DFT results

Formula, Symmetry, Case, Theory, Remark, Result, experiment
cubic ReCo2Ge, Fm-3m, at the lattice parameters of MnCo2Ge, r2SCAN, -, net magnetization 1.18 μB per atom, -
tetragonal InZrN2, P4/mmm, -, PET-OMat-S (machine-learned potential), without LO-TO splitting, top zone-centre optical mode 413 1/cm, -
tetragonal Pd4MnNi4, I4/mmm, -, HSE06, doubtful: it includes the strain energy of another functional's geometry, ΔE_f -0.30 eV per atom, -
monoclinic Ni3Al5, C2/m, +1.5% equibiaxial strain in (001), EAM (force field), -, atomic volume 13.1 A^3/atom, -
hexagonal MnMoP2, P6_3/mmc, -, AM05, -, net magnetization 0.34 μB per atom, -
rhombohedral AlFeO3, R-3c, -, r2SCAN, -, net magnetization 1.00 μB per atom, "AlFeO3 (orthorhombic, Pna21): saturation moment per atom = 0.08 μB (powder, approximate, spontaneous magnetization per Fe)"
monoclinic Mg2SnSi2O8, C2/m, -, B3LYP, -, computed lowest direct bandgap 6.168 eV, -
D019 WCo3, P63/mmc, +2.4% biaxial strain in the (0001) plane, HSEsol, -, average DOS within approximately ±0.2 eV of the Fermi level 0.297 states/eV per atom; near-E_F spin polarization -5.40 %; maximum site-projected spin moment 1.142 Bohr magnetons, -
orthorhombic PSF3, Pmn2_1, under an applied pressure of 8 GPa, rev-vdW-DF2, -, hole eff. mass (directional harmonic avg.) 1.384 mₑ, -
hexagonal MgZrAu, P-62m, -, PBEsol, -, average DOS within approximately ±0.2 eV of the Fermi level 0.771 states/eV per atom; Voigt–Reuss–Hill shear modulus 32.64 GPa; aggregate Young's modulus Y (VRH) 89.20 GPa; C11 164.7 GPa; C12 67.90 GPa; C13 107.3 GPa, -
tetragonal Li2TiF6, P4_2/mnm, -, SOGGA, -, ε_∞ (isotropic average) 2.497; zero-frequency electronic refractive index (directional average) 1.580; birefringence (n_e − n_o) 0.022, -
MnFeCo3Ni3, Cccm, -2% biaxial strain in the (001) plane, HSE06, -, net magnetization 1.85 μB per atom, -
C6H8B2O4, P-1, +2.4% biaxial strain in the (010) plane, rVV10, doubtful, hole eff. mass (directional harmonic avg.) 1.725 mₑ, -
tetragonal CuFeBi, P4/nmm, -, PBEsol, -, average DOS within approximately ±0.2 eV of the Fermi level 0.405 states/eV per atom; near-E_F spin polarization -8.71 %; Voigt–Reuss–Hill shear modulus 39.44 GPa; aggregate Young's modulus Y (VRH) 103.2 GPa; C11 142.4 GPa; C12 83.58 GPa, -
CdMnAu2, Fm-3m, -, r2SCAN, -, bulk modulus K 113 GPa, -
Pt7Ge4, Imm2, -, MACE-MPA-0 (machine-learned potential), -, lowest Γ-point phonon frequency excluding acoustic modes (imaginary reported as negative) 25.42 1/cm, -